gaseous Zr(OMe)4(CO), name: carbonyltetramethoxozirconium | ωB97M-V without VV10//ωB97X-D3(BJ) (remark: not checked against measurements) | mean static electronic polarizability 19.0 Å³
gaseous CoCp(PH3), name: (cyclopentadienyl)(phosphine)cobalt | ωB97M-V without VV10//ωB97X-D3(BJ) (remark: not checked against measurements) | mean static electronic polarizability 16.5 Å³
gaseous ZrF2(NMe2)2, name: bis(dimethylamido)difluorozirconium | ωB97M-V without VV10//ωB97X-D3(BJ) (remark: not checked against measurements) | mean static electronic polarizability 16.3 Å³
gaseous SiBrI, name: bromoiodosilylene | ωB97M-V without VV10//ωB97X-D3(BJ) (remark: not checked against measurements) | mean static electronic polarizability 13.3 Å³
gaseous TeEtF, name: ethylfluorotellurium | ωB97M-V without VV10//ωB97X-D3(BJ) (remark: not checked against measurements) | mean static electronic polarizability 9.86 Å³
gaseous MoO2(Me-amd), name: (N,N'-dimethylacetamidinato)dioxomolybdenum | ωB97M-V without VV10//ωB97X-D3(BJ) (remark: not checked against measurements) | mean static electronic polarizability 16.0 Å³
gaseous GeF4(NHMe2), name: (dimethylamine)tetrafluorogermanium | ωB97M-V without VV10//ωB97X-D3(BJ) (remark: not checked against measurements) | mean static electronic polarizability 9.36 Å³
gaseous Si(iBu)Cl3, name: trichloro(isobutyl)silane | ωB97M-V without VV10//ωB97X-D3(BJ) (remark: not checked against measurements) | mean static electronic polarizability 17.0 Å³
gaseous GeMe(SiH3), name: methyl(silyl)germanium | ωB97M-V without VV10//ωB97X-D3(BJ) (remark: not checked against measurements) | mean static electronic polarizability 12.3 Å³
gaseous CO2, name: carbon dioxide | ωB97M-V without VV10//ωB97X-D3(BJ) (remark: not checked against measurements) | mean static electronic polarizability 2.55 Å³
gaseous RhCl2, name: rhodium dichloride | ωB97M-V without VV10//ωB97X-D3(BJ) (remark: not checked against measurements) | mean static electronic polarizability 9.97 Å³
gaseous AlF(OH), name: fluoro(hydroxo)aluminium | ωB97M-V without VV10//ωB97X-D3(BJ) (remark: not checked against measurements) | mean static electronic polarizability 5.69 Å³